Compound & Case & Method & Remark & Result \\
\hline
m-hafnium dioxide & C replacing O paired with the H interstitial, charge 0, spin 1/2, on the O site with 3 Hf at a mean 2.08 Å, about C1 symmetry, nucleus: O with 4 Hf at 2.12 to 2.25 Å, 2.62 Å from the atom with the most spin & DD-PBE0 on HSE06 geometries & this charge is never the stable one & isotropic part of the ¹⁷O hyperfine tensor -7.31 MHz; axial component of the ¹⁷O hyperfine tensor, (A∥ − A_iso)/2 -3.78 MHz; ¹⁷O nuclear quadrupole coupling e²Qq/h -0.68 MHz; N↑ − N↓ in the atom's Voronoi cell 0.022 electrons \\
gas-phase dissociative electron attachment e⁻ + SiMe3(Me-amd) → SiMe2(Me-amd) + CH3⁻ & Me-amd: N,N'-dimethylacetamidinato & PBE0-D3(BJ)//ωB97X-D3(BJ) & not checked against measurements & thermochemical threshold at 0 K 3.48 eV \\
amorphous In-Ga-Zn oxide (In:Ga:Zn = 10:1:1) & In atom (with a share of the trapped electrons; neighbours O at 2.11, 2.14, 2.26 and 2.27 Å; nearest metal In at 3.11 Å; 1.75 Å from the defect) at an O vacancy holding one H (charge -1; as H on metal; the missing O was bonded to 4 In; nearest metals In at 1.7 Å, In at 1.9 Å, In at 2.2 Å, In at 3.1 Å and In at 3.7 Å) & r2SCAN ΔSCF & not checked against measurements; a learned potential made the glass; it may ionize in a larger cell; metals trap two of the electrons, and in HSE06 such forms are almost never as stable as charge +1; without the cell's charged background, about 0.2 eV higher per unit of positive charge & In 3d core-level shift (CLS) from the mean In binding energy in the pristine film -0.64 eV \\
SiH3(NiPr2) adsorbed on bare Ir(111) & coverage 0.98 per nm², intact & rev-vdW-DF2 & the same calculation in r2SCAN+rVV10 missed its lab check; at best metastable, as a reacted form is lower in r2SCAN+rVV10 & E_slab+ads − E_slab − E_ads,free -0.73 eV \\
T-phase (P4mm) BaTiO3 (001) layer between two grounded Pt (001) contacts & 21 cation planes thick, ending in BaO, fcc Pt strained to fit the film, abrupt single-domain model, planes counted from the interface that the polarization points away from & r2SCAN+rVV10 & not checked against measurements & cation–anion polar displacement along the film normal in cation plane 7 0.15 Å; cation–anion polar displacement along the film normal in cation plane 8 0.16 Å; cation–anion polar displacement along the film normal in cation plane 9 0.15 Å; cation–anion polar displacement along the film normal in cation plane 10 0.16 Å; cation–anion polar displacement along the film normal in cation plane 11 0.15 Å; cation–anion polar displacement along the film normal in cation plane 12 0.16 Å \\
elemental silicon (Si) & substitutional Ga dopant paired with a substitutional In dopant, charge -1, spin 1/2, about C3v symmetry, nucleus: Si with 4 Si at 2.35 to 2.36 Å, 5.78 Å from the atom with the most spin, mean of 3 alike & HSE06 & - & N↑ − N↓ in the atom's Voronoi cell 0.015 electrons; Ns↑ − Ns↓ in the atom's PAW sphere 0.001 electrons; integrated p spin density inside the atomic PAW sphere 0.005 electrons \\
reaction H2O* + O* → 2 OH* on Si-terminated hexagonal MoSi2(10-11) & - & optB88-vdW//rev-vdW-DF2 & the same calculation in rev-vdW-DF2 missed its lab check & energy barrier measured from the isolated adsorbed reactants 0.04 eV \\
thermal ALD of Mo on Mo(110) using MoO2Cl2 and O2 & doses: 10 Pa for 2 s then 100 Pa for 10 s, with 5 s purges & a mean-field microkinetic model on r2SCAN+rVV10//rev-vdW-DF2 (worse than guessing on published processes) & this model missed its lab check; saturation is unsure, as dense layers rebuild the surface; no growth of Mo, with solid MoO2 favoured; that may be false, as this functional puts deposition too far uphill & net Mo gain per ALD cycle at a substrate temperature of 100 °C 0.00 atoms/nm²; net Mo gain per ALD cycle at a substrate temperature of 200 °C 0.00 atoms/nm²; net Mo gain per ALD cycle at a substrate temperature of 300 °C 0.00 atoms/nm²; net Mo gain per ALD cycle at a substrate temperature of 400 °C 0.00 atoms/nm² \\
reaction Mo(C6H6)* → Mo(cyclo[CCHCHCHCHCH])* + H* on Si-terminated Mo3Si(110) & - & harmonic transition-state theory on rev-vdW-DF2 & this method missed its lab check on barriers & log10 of the forward rate constant in s⁻¹ at 200 °C -3.7; log10 of the forward rate constant in s⁻¹ at 300 °C -0.9; log10 of the forward rate constant in s⁻¹ at 400 °C 1.1; log10(k_rev/s⁻¹) at 300 °C, per site at unit coverages 4.0 \\
bare NiSi(010), in the setting Pnma, whose b is the shortest axis & C atom (bonded to O and 2 C, and to Si of the surface) of intact adsorbed hexafluoroacetylacetone (enol), coverage 0.89 per nm² & r2SCAN+rVV10 & the thin slab distorts; the surface is metastable, as it has a lower form & r(C-O) 1.49 Å; minimum bond distance r_min(C–C) 1.50 Å; max. C-C bond distance 1.53 Å; length of the C-Si bond to the substrate 2.08 Å; z − z(top heavy atom of the adsorbate-free surface) 1.7 Å \\
InGaZnO4 in the amorphous phase & O atom (of a hydroxyl; neighbours Ga at 1.92 Å (which has 4 O), In at 2.21 Å (6 O), Zn at 2.29 Å (5 O); H at 0.982 Å; 0.98 Å from the defect) at interstitial H (charge +1; as a hydroxyl; nearest metals Zn at 2.2 Å, Ga at 2.3 Å, In at 2.4 Å, In at 2.6 Å and Zn at 2.7 Å) & r2SCAN with a full core hole & such values missed their lab check; a learned potential made the glass & oxygen K-edge absorption threshold shift ΔE relative to the same atom in the absence of the defect 2.14 eV; O K-edge absorption centroid shift relative to the same atom without the defect 0.85 eV \\
bcc W Σ9(114)[1-10] STGB (interstitial O at the boundary) & one O atom per 0.21 nm² of boundary, pulled along its normal at 0 K with the lateral lattice held, 34-site bicrystal 4.5 Å across at its narrowest with boundaries 13 Å apart, strain counted from the clean bicrystal's length, tension positive & RPBE & - & stress along the loading direction at 14.25% strain 24.8 GPa \\